Y-Pt-Ga compound YPt9Ga2 (space group P4/mmm, #123), neutral Pt-site vacancy (site 1 of 4), 24-atom cell | r2SCAN+SOC | electronic DOS in a window of about ±0.4 eV centered on the Fermi energy: 0.553 states/eV per atom